With rev-vdW-DF2, we obtain for *CH2CHCHCH + *O → *CH2CHCHC + *OH on Ru(10-11) a C-H bond length in the transition state (breaking bond) of 1.32 Å, a H-O bond length in the transition state (forming bond) of 1.37 Å, a magnitude of the TS imaginary frequency with the slab atoms held fixed of 1396 1/cm, a q_ads(TS), net Bader charge of -1.23 e and a zero-point energy contribution to the forward activation barrier of -0.12 eV.